Computed values

Al3Co2Si (space group Fd-3m, no. 227), Fe at the Co position, site fraction 1/8 | GGA-PBEsol | DOS within ~0.4 eV of E_F 0.331 states/eV per atom
IrLa3Pd2Sn3 (space group P-62m, no. 189), neutral Pd-on-La antisite defect, simulation box of 27 atoms | r2SCAN+SOC | DOS within ~0.4 eV of E_F 0.492 states/eV per atom
C2GaNb4P (space group P-6m2, no. 187), neutral C vacancy, simulation box of 32 atoms | r²SCAN | DOS within ~0.4 eV of E_F 0.396 states/eV per atom
IrNi2Rh (space group I-4m2, no. 119), Au at the Rh position, site fraction 1/9 | GGA-PBEsol | DOS within ~0.4 eV of E_F 1.380 states/eV per atom
Fe4Pd4Rh (space group I4/mmm, no. 139), neutral Rh-on-Pd antisite defect, simulation box of 27 atoms | SOGGA | DOS within ~0.4 eV of E_F 1.016 states/eV per atom | spin polarisation in the vicinity of the Fermi level -48.01 % | total spin magnetic moment of the cell 43.35 μB | largest single-site spin moment (m_max) 3.053 μB
TiIrCo4 (space group F-43m), Fe substituting for Co, 1 in 16 | rMS-RPBEl (remark: doubtful) | DOS within ~0.4 eV of E_F 0.996 states/eV per atom | spin polarisation in the vicinity of the Fermi level -51.29 % | total spin magnetic moment of the cell 25.98 μB | largest single-site spin moment (m_max) 2.607 μB
Pd5In (space group R32), Ag substituting for Pd (next to 2 In and 10 Pd), 1 in 20 | HSE (remark: doubtful) | DOS within ~0.4 eV of E_F 0.406 states/eV per atom
LaNiO4Sr (space group Cmcm, no. 63), Y at the La position, site fraction 1/4 | r²SCAN | DOS within ~0.4 eV of E_F 0.115 states/eV per atom | spin polarisation in the vicinity of the Fermi level 80.67 % | total spin magnetic moment of the cell 3.998 μB | largest single-site spin moment (m_max) 1.173 μB
SrGa2Al6 (space group P4/mmm), neutral Ga vacancy, 36-atom cell | r²SCAN (remark: doubtful) | DOS within ~0.4 eV of E_F 0.374 states/eV per atom
Ti3MoRu2 (space group P4/mmm) | r²SCAN | DOS within ~0.4 eV of E_F 0.655 states/eV per atom
Al2Mg3Pd4 (space group P-3m1, no. 164), neutral Mg-on-Al antisite defect, simulation box of 36 atoms | r²SCAN | DOS within ~0.4 eV of E_F 0.357 states/eV per atom
HgIn4Se3 (space group Pmn21, no. 31), neutral Hg-on-In antisite defect (site 1 of 3), simulation box of 32 atoms | HISS | DOS within ~0.4 eV of E_F 0.217 states/eV per atom
GeMnTa (space group P-62m, no. 189), Zr at the Ta position, site fraction 1/9 | HSE | DOS within ~0.4 eV of E_F 0.327 states/eV per atom | spin polarisation in the vicinity of the Fermi level 25.19 % | total spin magnetic moment of the cell 27.99 μB | largest single-site spin moment (m_max) 3.604 μB
As3Sc8Se4 (space group C2/m, no. 12), Al at the As position (site 2 of 2), site fraction 1/6 | HSEsol | DOS within ~0.4 eV of E_F 0.370 states/eV per atom
CrPt4V3 (space group I4/mmm, no. 139) | r²SCAN (remark: doubtful) | DOS within ~0.4 eV of E_F 0.824 states/eV per atom | spin polarisation in the vicinity of the Fermi level -6.04 % | modulus of rigidity (Hill average) 124.6 GPa | Hill-averaged Young's modulus 312.2 GPa | ω_max(Γ) of the simulation cell 260.1 cm-1 | largest single-site spin moment (m_max) 2.893 μB
CuSi3Sr (space group I4mm, no. 107), In at the Si position (5-fold site), site fraction 1/27 | r²SCAN | DOS within ~0.4 eV of E_F 0.208 states/eV per atom
Au2Cu3Zn3 (space group Pmmm, no. 47), neutral Au vacancy, simulation box of 32 atoms | HSE | DOS within ~0.4 eV of E_F 0.235 states/eV per atom
La2NiRu3 (space group R-3m, no. 166) | LDA | DOS within ~0.4 eV of E_F 0.974 states/eV per atom
Ga3Ge2PbSr3Zn6 (space group Fmm2, no. 42) | r²SCAN | DOS within ~0.4 eV of E_F 0.243 states/eV per atom | alloy formation enthalpy from the I4mm parent compounds SrZn2GaGe and SrZn2GaPb 2.670 meV per atom
C2Nb2TiW (space group Pm, no. 6), neutral W vacancy (site 2 of 2), simulation box of 24 atoms | HSE | DOS within ~0.4 eV of E_F 0.384 states/eV per atom
MnScSi (space group P4/nmm, no. 129) | optB88-vdW | DOS within ~0.4 eV of E_F 0.848 states/eV per atom | spin polarisation in the vicinity of the Fermi level -7.68 % | largest single-site spin moment (m_max) 2.029 μB
Fe3Ni (space group P2/m, no. 10) | WC | DOS within ~0.4 eV of E_F 1.023 states/eV per atom | spin polarisation in the vicinity of the Fermi level -34.75 % | largest single-site spin moment (m_max) 2.536 μB
AuBa2Sb (space group P4/mmm, no. 123), Sr at the Ba position, doped with 25% strontium | AM05 | DOS within ~0.4 eV of E_F 0.353 states/eV per atom
Pd3MnS4 (space group P42/m) | BEEF-vdW | DOS within ~0.4 eV of E_F 0.441 states/eV per atom | spin polarisation in the vicinity of the Fermi level -2.47 % | largest single-site spin moment (m_max) 3.952 μB